When a neutral Co interstitial in CoNiSi4 (space group R-3m) (24-atom cell) is calculated with DFT (PBEsol), the largest shift of a host atom is 0.083 Å.
When a neutral H interstitial in LiAlS2 (space group R3m) (28-atom cell) is calculated with DFT (PBEsol), the largest shift of a host atom is 0.322 Å.